Compound; Space group; Case; Theory; Density [g/cm³]; Mean distance to the nearest neighbour [Å]; Lattice constant a [Å]; Lattice constant b [Å]; Lattice constant c [Å]; Β of the conventional cell [°]
CoNiAlSi2; P2/m; 1 + 1 superlattice; DFT-r2SCAN; 5.442; 2.269; 4.565; 3.935; 6.821; 90.12